DFT results

[DFT (PBEsol)] HfZrN2O (space group I4mm), at 6 GPa (remark: doubtful): isotropic average of the lattice thermal conductivity tensor at 300 K = 12.53 W m-1 K-1, lattice thermal conductivity perpendicular to the c axis at 300 K = 15.87 W m-1 K-1, directionally averaged lattice thermal conductivity at 300 K without isotope scattering = 12.58 W m-1 K-1
[GW (G₀W₀@r2SCAN)] ZnTlAlSe3Te (space group P1), -0.5% biaxial strain in the (001) plane: calculated minimum direct energy gap = 1.536 eV
[r2SCAN meta-GGA] hafnium tin oxide HfSnO4 (space group I-4m2) (remark: without LO-TO splitting): highest Γ-point phonon frequency = 730 cm^-1
[N12] LiAgAl2Se3Te (space group P1) (remark: doubtful: it includes the strain energy of another functional's geometry): enthalpy of formation = -0.64 eV atom⁻¹